Simulation summary

r2SCAN predicts that the (001) surface plane of tetragonal Fe7 Ga1 [I4/mmm, No. 139] has a surface energy of 2.03 J/m².